Compound; Case; Functional; Remark; Result
alpha-aluminum fluoride; Ca substituting for Al; HSE; "the host's gap may be too narrow; not checked against measurements"; "(0/1-) acceptor level above the valence band 1.25 eV; (0/1-) acceptor level below the conduction band 9.30 eV"
surface reaction MoO2F2_ads → MoO2F_ads + F_ads on Mo(110) with 10.7 × 10¹⁴ cm⁻² of preadsorbed NH; 1.12 nm² of surface per periodic cell; optB88-vdW//rev-vdW-DF2; "the same calculation in rev-vdW-DF2 missed its lab check on clean surfaces' barriers; the layer rearranges into a higher form than its reference, and a lower one may exist; the barrier may be too high, as the path starts above the reactants' lowest state"; activation energy from the adsorbed reactant 0.89 eV
α-cristobalite SiO2(101) with 4.9 Q3 silanols (single Si-OH) per nm²; "reaction O-Co(C5H5)* + H2 → O-CoH* + CpH (co-reactant's ligand exchange; following O-H* + CoCp2 → O-Co(C5H5)* + CpH; the grafted Co is bonded to one O and one OH of the surface), cell cross-section 1.63 nm² parallel to the surface"; rev-vdW-DF2//r²SCAN+rVV10; "r2SCAN+rVV10 missed its lab check on barriers; a spin crossing wasn't calculated; its electronic state is in doubt; the reference surface isn't in its lowest form"; E_TS relative to separated reactants 0.24 eV
diamond-cubic germanium; substitutional Sn complexed with F in an interstitial position, at the experimental lattice parameters, q = +1, point group C1, nearly Cs; HSE; -; bond length r(F–Ge) at the defect centre (64-site cell, one-point Brillouin-zone sampling) 1.873 angstrom
hydroxylated anatase TiO2(001) (4.7 terminal OH nm⁻²); reaction O-H* + Ta(NMe2)5 → O-Ta(NMe2)4* + HNMe2 (first ligand exchange), cell cross-section 1.28 nm² parallel to the surface; HSE06-D3(BJ)//r²SCAN+rVV10; "r2SCAN+rVV10 missed its lab check on barriers; no saddle was found; the barrier from the intact adsorbed state is unknown"; overall activation energy, largest rise from any state to a later one, with desorption included 0.72 eV
amorphous indium gallium zinc oxide with an atomic ratio of In:Ga:Zn = 3:1:2; "O atom (bonded to 3 In and 1 Ga; 3.76 Å from the defect) at interstitial H (charge -1; as a hydroxyl; nearest metals Zn at 2.6 Å, In at 2.8 Å, Ga at 2.8 Å, In at 2.8 Å and Zn at 2.9 Å)"; LAK on r²SCAN geometries; "such values missed their lab check; a learned potential made the glass; it may ionize in a larger cell; metals trap two of the electrons, and in HSE06 such forms are almost never as stable as charge +1"; ¹⁷O C_Q -2.45 MHz
gaseous ZnMe(NHtBu); name: (tert-butylamido)(methyl)zinc; binary-encounter-Bethe (BEB) theory on G0W0 levels//ωB97X-D3(BJ); this method missed its lab check; peak electron-impact total ionization cross section (TICS) 20.4 Å²
amorphous Ti72Al18C10 (a-Ti72Al18C10); rapidly cooled from the liquid state; LDA on PBEsol geometries; a learned potential made the glass; DOS(E_F) 1.1 states/(eV atom)
indium gallium oxide (amorphous, 1 In per 5 Ga); O atom (bonded to 3 Ga at 1.82 to 1.94 Å), quenched sample no. 6, free of defects; HSE06 on r²SCAN geometries; "such values missed their lab check; a learned potential made the glass"; ¹⁷O C_Q 6.15 MHz
2H-MoSe2 (P63/mmc) with 6.25% of the Se atoms replaced by F (2.0×10²¹ cm⁻³); bulk, supercell with neutral dopants, fixed undoped r2SCAN+rVV10 lattice, Wyckoff site symmetry m, spin-orbit coupling omitted; TASK on r²SCAN+rVV10 geometries; "not checked against measurements; another form is close in energy, and other methods may prefer it; one dopant per cell can't show mixed charge states"; number of itinerant carriers in the host bands per dopant 0.00
NH/TiN(111) (1 ML, bulk-continuation N sites); "C atom (bonded to 3 H and Al; one of 2 alike) of intact adsorbed AlMe2Cl, adsorbed at a surface density of 1.08 × 10¹⁴ per cm²"; r²SCAN ΔSCF on r²SCAN+rVV10 geometries; "its lab check passed, but had no case like this; an idealized termination; a bond of the surface opens; the hole is probably overscreened in this small cell"; C 1s core-level binding energy relative to E_F (calibrated against one experimental peak) 283.58 eV
wurtzite aluminum nitride; As substituting for Al, N↑ − N↓ equivalent to 0 μB at q = +2 and 1 μB at q = +1; HSE; "one charge is never the lowest (negative U); from an extrapolated curve; such barriers missed their lab check, and real ones can be far lower"; classical electron-capture energy barrier from the crossing of the configuration-coordinate curves, initial charge +2 0.19 eV